{"compound": "double perovskite Cs2NaBiF6", "method": "an optimally tuned hybrid (PBE-based, with a spin-orbit correction)", "theoretical difference between the minimum direct gap and the fundamental gap with the optimally tuned hybrid functional [eV]": 0.39}
{"compound": "CaLa3ON3", "space_group": "R3m, no. 160", "method": "an optimally tuned hybrid (PBE-based, with a spin-orbit correction)", "theoretical difference between the minimum direct gap and the fundamental gap with the optimally tuned hybrid functional [eV]": 0.00}
{"compound": "Mg2ZnTeO6", "space_group": "R3, no. 146", "method": "an optimally tuned hybrid (PBE-based, with a spin-orbit correction)", "theoretical difference between the minimum direct gap and the fundamental gap with the optimally tuned hybrid functional [eV]": 0.15}
{"compound": "cubic LiZnSb", "method": "an optimally tuned hybrid (PBE-based, with a spin-orbit correction)", "theoretical difference between the minimum direct gap and the fundamental gap with the optimally tuned hybrid functional [eV]": 0.35}